{"formula": "ordered Ba0.5Sr0.5IrRh2In4", "sg": "#10", "xc": "r2SCAN meta-GGA", "mean distance from Ba to its 6 nearest neighbours [Å]": 3.467, "mean distance from Sr to its 6 nearest neighbours [Å]": 3.432}
{"formula": "SnSrBaTe3", "sg": "#5", "xc": "HSE06 hybrid DFT", "mean distance from Ba to its 6 nearest neighbours [Å]": 3.427, "mean distance from Sr to its 6 nearest neighbours [Å]": 3.398}
{"formula": "Au3Sr2BaO6", "sg": "#12", "xc": "r2SCAN meta-GGA", "mean distance from Ba to its 6 nearest neighbours [Å]": 2.654, "mean distance from Sr to its 6 nearest neighbours [Å]": 2.516}
{"formula": "ordered Ba0.5Sr0.5SnO2", "sg": "#25", "xc": "HSE06 hybrid DFT", "mean distance from Ba to its 6 nearest neighbours [Å]": 2.660}
{"formula": "Sr3BaPBr5", "sg": "#44", "xc": "HSE06 hybrid DFT", "mean distance from Ba to its 6 nearest neighbours [Å]": 3.289}
{"formula": "Ba3STeSe", "sg": "P2/m", "xc": "r2SCAN meta-GGA", "mean distance from Ba to its 6 nearest neighbours [Å]": 3.359}
{"formula": "Ba2SnTe3", "sg": "C2/c", "xc": "HSE06 hybrid DFT", "mean distance from Ba to its 6 nearest neighbours [Å]": 3.486}